| Crystal | Symmetry | System | Method | Surface energy σ [J m⁻²] |
|---|---|---|---|---|
| Cd4RbAs3(10-14) surface | R-3m, rhombohedral | - | r²SCAN+rVV10 | 0.44 |
| Ga2GeTe(211) surface | I-42d, tetragonal | - | r2SCAN | 0.64 |
| MnCu4In | P63mc | (20-21) surface | r2SCAN | 1.49 |
| BiBa2(110) surface | I4/mmm, tetragonal | - | r²SCAN+rVV10 | 0.57 |